DFT results

Formula  Symmetry  Method  Formation energy per atom [eV/atom]  measured
Ce3SnC  Pm-3m  r2SCAN+rVV10  -0.6  -
PdAgCsBr6  F-43m, #216  r2SCAN+rVV10  -0.7  -
In2Y5As  Ama2, #40  r2SCAN  -0.8  -
high-temperature CuCN  -  r2SCAN  0.4  CuCN (phase not stated): formation enthalpy 96.2 kJ/mol (298 K)
ThBaO3  Imma, #74  r2SCAN+rVV10  -3.7  -
SnPd3Mg3Sb2  P3m1, #156  PBEsol  -0.6  -
Ga2Te5(NH2)2  P1  HSE06+D3  -0.3  -
SnLiBr3  R3c, #161  r2SCAN  -1.2  -